Computed values

crystal & system & method & remark & e$_{33}$ [C/m2] & e$_{31}$ [C/m2] & e$_{32}$ [C/m2] & e$_{15}$ [C/m2] & e$_{24}$ [C/m2] \\
\hline
HfO$_2$ (polar orthorhombic, No. 29) doped with La and Nb on 6.25% and 6.25% of the cation sites respectively & coherently strained (001) film, +2% biaxial, disorder represented by one Hf$_{28}$La$_2$Nb$_2$O$_{64}$ quasirandom cell, single ferroelectric domain, 1-axis long, 3-axis parallel to the fluorite-referenced polarization & r2SCAN+rVV10 & not checked against measurements & -2.38 & -3.77 & -2.13 & -0.68 & 0.39 \\
polar orthorhombic (Pca21) Hf0.5Zr0.5O2 & stress-free, one quasi-random Hf16Zr16O64 cell, single domain, axis 1 the long one and 3 along the polarization as counted from fluorite & hybrid DFT (HSE06) & not checked against measurements & -1.35 & -1.92 & -1.59 & -0.31 & 0.59 \\